- Ag2AuGaF6 (silver gold gallium fluoride) [C2/m, #12]: LDA electron effective mass m* 0.89 mₑ
- BaMg3Te4 (barium magnesium telluride) [Pm-3m, #221]: r²SCAN mass density 4.671 g cm⁻³, mean nearest-neighbour distance 3.176 Å, lattice parameter a 6.351 Å, average distance from the Mg site to its 6 nearest neighbors 3.176 Å
- Li2H4O2BrI [Pmm2, #25], +1% strain applied along the [001] axis: r2SCAN+D3(BJ) minimum optical phonon frequency ω_min at the Γ point (imaginary modes negative) 47.96 cm⁻¹, orientationally averaged electronic relative permittivity ε_r,∞ 3.022, directionally averaged long-wavelength refractive index 1.738
- Sc3Ru2Ni [P4/mmm]: mBEEF volume 16.2 A^3/atom
- CdBe4S2Se3 [Imm2], -1.5% uniaxial strain along [010]: r²SCAN volume 17.8 A^3/atom
- LaNiAl4Ge2 [R-3m], +2% biaxial strain in the (0001) plane: GGA-PBEsol volume 19.7 A^3/atom
- chromium(III) nitride [P6_3mc, #186]: GGA-PBEsol mass density 6.958 g cm⁻³, mean nearest-neighbour distance 1.963 Å, lattice parameter a 5.354 Å, length of lattice vector c 5.077 Å, average distance from the Cr site to its 6 nearest neighbors 2.002 Å; vs measured: CrN (cubic, Fm-3m): density 6.14 g/cm³ (theoretical)
- MgZnTe2 (magnesium zinc telluride) [Pmc2_1, #26], -1.2% biaxial strain parallel to (100): GGA-PBEsol static dielectric constant κ 9.4
- Ga3InTe3S [P3m1, #156], -1% biaxial strain parallel to (0001): r2SCAN+D3(BJ) minimum optical phonon frequency ω_min at the Γ point (imaginary modes negative) 17.26 cm⁻¹
- Mg3SSeTe [Cm]: r²SCAN volume 27.2 A^3/atom
- Ag3SO4F [P-43m, #215], uniaxial [110] strain of -3%, laterally clamped: GGA-PBEsol calculated band gap 0.54 eV
- Hg2SeS [Cmmm, #65]: Stillinger-Weber (force field) polycrystalline shear wave velocity 1.506 km s⁻¹, θ_D from the mean sound velocity 165.1 K
- In2CdGeSbAs3 [Cm, #8], +1.5% strain applied along the [010] axis: r²SCAN (remark: doubtful: differences from other cells or methods may come from unequal k-meshes, smearings or other settings) minimum optical phonon frequency ω_min at the Γ point (imaginary modes negative) 45.42 cm⁻¹
- HfZr3In2 [P-3m1]: PET-OMat-S (machine-learned potential) heat of formation -0.22 eV/atom
- TaW3Ru2 [Cmmm]: r²SCAN volume 15.5 A^3/atom
- NaPt2Se3 (sodium platinum selenide) [R-3m, #166]: HSE06 (remark: without LO-TO splitting) maximum zone-center phonon frequency (no LO-TO splitting) 236 cm⁻¹
- tungsten triselenide [Im-3, #204]: r2SCAN+rVV10+SOC volume 22.1 A^3/atom
- Tl2Li2STe3 [C2, #5]: GGA-PBEsol (remark: without LO-TO splitting) maximum zone-center phonon frequency (no LO-TO splitting) 392 cm⁻¹
- silicon(IV) oxide [I4_1/amd, #141], lattice parameters set to GeO2 values: HSE06+BSE ground-state direct-exciton binding energy 0.522 eV, refractive index at λ = 589 nm from the Bethe–Salpeter equation 1.841; vs measured: unstrained SiO2 (amorphous): refractive index 1.46 (infrared); unstrained SiO2 (α-quartz, P3121): exciton binding energy 0.6 eV (single crystal, approximate, absorption edge minus first exciton peak)
- NaYIn2Cl6 [R3]: GGA-PBEsol (remark: without LO-TO splitting) maximum zone-center phonon frequency (no LO-TO splitting) 269 cm⁻¹
- BaSiSe3 [C2/m, #12]: HSE06 volume 29.3 A^3/atom
- CsRbSn2O3 [C2]: GGA-PBEsol minimum optical phonon frequency ω_min at the Γ point (imaginary modes negative) 60.95 cm⁻¹, orientationally averaged electronic relative permittivity ε_r,∞ 4.787, directionally averaged long-wavelength refractive index 2.188
- PtNbS3Se [P3m1, #156]: r2SCAN+SOC density of states within about 0.2 eV of the Fermi energy 0.382 states/eV per atom
- SrRhP (strontium rhodium phosphide) [P-6m2, #187]: MACE-MPA-0 (machine-learned potential) minimum optical phonon frequency ω_min at the Γ point (imaginary modes negative) 101.6 cm⁻¹